With HSE06 (relaxed in HSE06), we obtain for fluorine substituting for oxygen in amorphous gallium zinc oxide with Ga:Zn = 1:2 (at an O site originally bonded to Ga at 1.83 Å, Ga at 1.85 Å, Zn at 1.99 Å) (remark: a learned potential made the glass; not checked against measurements; one site in one model; one of its charges may have a lower form; includes a lasting rearrangement of the glass) a transition level below conduction band (+1/-1) of -0.52 eV.